Q: What does HSE06 give for carbon on the boron site in Al7BN8 (Cm) (alloy with an ordered atomic arrangement)?
A: The distance from the C atom to its nearest neighbour, N (charge +1) is 1.41 Å, the displacement of the C atom from the lattice site (charge +1) is 0.52 Å, the distance from the C atom to its nearest neighbour, N (charge 0) is 1.47 Å, the displacement of the C atom from the lattice site (charge 0) is 0.47 Å, the distance from the C atom to its nearest neighbour, N (charge -1) is 1.54 Å and the displacement of the C atom from the lattice site (charge -1) is 0.95 Å.

Q: What does HSE06 give for a carbon interstitial defect in InAl7N8 (Cm) (alloy with an ordered atomic arrangement)?
A: The distance from the C atom to its nearest neighbour, N (charge +4) is 1.36 Å, the distance from the C atom to its nearest neighbour, N (charge +2) is 1.17 Å, the distance from the C atom to its nearest neighbour, N (charge +1) is 1.24 Å, the distance from the C atom to its nearest neighbour, N (charge 0) is 1.31 Å, the distance from the C atom to its nearest neighbour, N (charge -1) is 1.39 Å and the distance from the C atom to its nearest neighbour, N (charge -2) is 1.54 Å.